DFT results

* Sc2GaSn3 (0 0 1) in I4_1/amd, no. 141, 7.5 Å thick layer: r²SCAN+D3(BJ) density of states within about 0.2 eV of the Fermi energy 0.693 states/eV per atom
* TiTa2NbC4 (1 1 0) in P4/mmm, no. 123, 6.6 Å thick layer: DFT-r2SCAN (remark: doubtful) density of states within about 0.2 eV of the Fermi energy 0.257 states/eV per atom
* PdAg4Sn in C2/m, no. 12: DFT-PBEsol density of states within about 0.2 eV of the Fermi energy 0.322 states/eV per atom
* Y4ZnAl in P4/mmm, no. 123: DFT-r2SCAN density of states within about 0.2 eV of the Fermi energy 1.015 states/eV per atom
* Sr3CaZn2 in P4mm, (110) surface, 5.4 Å film: DFT-PBEsol density of states within about 0.2 eV of the Fermi energy 1.131 states/eV per atom
* Ba2Ag3In6 (10-10) in P-62m, no. 189, 22.3 Å thick layer: HISS (remark: doubtful) density of states within about 0.2 eV of the Fermi energy 0.329 states/eV per atom
* IrCoGa2 in P4/mmm, no. 123: HISS density of states within about 0.2 eV of the Fermi energy 0.189 states/eV per atom, electron spin polarization in an energy window around EF -11.99 %, maximum site-projected spin moment 1.446 μ_B
* Sr2In3Bi2 in C2/m: HSE12+SOC density of states within about 0.2 eV of the Fermi energy 0.379 states/eV per atom
* Zr3Ru2Si4 (0 1 0) in C2/m, no. 12, 4.0 Å thick layer: HSE12 density of states within about 0.2 eV of the Fermi energy 0.400 states/eV per atom
* HfNi2Si2 (1 0 0) in I4/mmm, no. 139, 3.7 Å thick layer: DFT-r2SCAN density of states within about 0.2 eV of the Fermi energy 0.508 states/eV per atom
* Nb4GaGe (1 0 1) in P4/mcc, no. 124, 8.0 Å thick layer: DFT-HSE06 density of states within about 0.2 eV of the Fermi energy 0.538 states/eV per atom
* SrRh2B2 in Fddd, no. 70: vdW-DF3-opt1 density of states within about 0.2 eV of the Fermi energy 0.207 states/eV per atom
* HfPtAl (10-10) in P-62m, no. 189, 12.3 Å thick layer: DFT-r2SCAN density of states within about 0.2 eV of the Fermi energy 0.470 states/eV per atom
* IrCu, (110)-oriented film, film thickness ca. 8 Å, Miller indices {110} in the underlying tetragonal lattice, Ag substitution at the outermost Cu positions: BEEF-vdW density of states within about 0.2 eV of the Fermi energy 1.084 states/eV per atom
* MgHfCuZn (1 1 0) in F-43m, no. 216, 6.7 Å thick layer: DFT-HSE06 density of states within about 0.2 eV of the Fermi energy 0.551 states/eV per atom
* Ti5In, (010)-oriented film, ~12 Å thick, outermost Ti replaced by Nb: DFT-HSE06 density of states within about 0.2 eV of the Fermi energy 1.021 states/eV per atom
* Na6CdGe2 in C2/m, no. 12: r²SCAN+SOC density of states within about 0.2 eV of the Fermi energy 0.069 states/eV per atom
* La2Rh2Ga (1 1 0) in Cmce, no. 64, 10.1 Å thick layer: r²SCAN+SOC density of states within about 0.2 eV of the Fermi energy 0.855 states/eV per atom
* Sc2Pd3Sn2 (11-20) in R3m, no. 160, 9.1 Å thick layer: r²SCAN+SOC density of states within about 0.2 eV of the Fermi energy 0.710 states/eV per atom
* EuAl2Ge2 (11-20) in P-3m1, no. 164, 8.4 Å thick layer: DFT-PBEsol density of states within about 0.2 eV of the Fermi energy 0.498 states/eV per atom, electron spin polarization in an energy window around EF 83.35 %, maximum site-projected spin moment 6.841 μ_B
* HfNbNiSi2 in C2/m, no. 12: N12 density of states within about 0.2 eV of the Fermi energy 0.527 states/eV per atom
* PtAs (10-10) in P6_3/mmc, no. 194, 13.4 Å thick layer: DFT-HSE06 density of states within about 0.2 eV of the Fermi energy 0.400 states/eV per atom
* Pt7Cu4 (0 1 0) in P-1, no. 2, 9.2 Å thick layer: vdW-DF-cx density of states within about 0.2 eV of the Fermi energy 1.016 states/eV per atom
* Mg4Y3Cu2 in C2/m, (100) surface, 7.7 Å film: DFT-HSE06 (remark: doubtful) density of states within about 0.2 eV of the Fermi energy 0.544 states/eV per atom
* Ta2Mo (1 1 0) in I4/mmm, no. 139, 11.3 Å thick layer: DFT (LDA) density of states within about 0.2 eV of the Fermi energy 0.894 states/eV per atom
* Ta2NiGe in P2_1/m, no. 11: HSE12 density of states within about 0.2 eV of the Fermi energy 0.482 states/eV per atom
* Mo2RuNi in I4/mmm, (100) surface, 3.8 Å film: HISS (remark: doubtful) density of states within about 0.2 eV of the Fermi energy 0.650 states/eV per atom
* TaNbWMo3 in P21/m, (001) surface, 8.5 Å film: r²SCAN+SOC density of states within about 0.2 eV of the Fermi energy 0.872 states/eV per atom
* PtCuAl in F-43m, no. 216: vdW-DF-cx density of states within about 0.2 eV of the Fermi energy 0.355 states/eV per atom, avg. Fermi velocity vF 8.677 10⁵ m/s
* Ir2O2F3 in C2/c, (001) surface, 10.8 Å film: DFT-PBEsol density of states within about 0.2 eV of the Fermi energy 0.662 states/eV per atom
* Au8AgIn2 (0 0 1) in Immm, no. 71, 5.9 Å thick layer: DFT-r2SCAN (remark: doubtful) density of states within about 0.2 eV of the Fermi energy 0.248 states/eV per atom
* Sc5SnTe5 (1 0 0) in C2/m, no. 12, 12.2 Å thick layer: DFT-HSE06 density of states within about 0.2 eV of the Fermi energy 0.321 states/eV per atom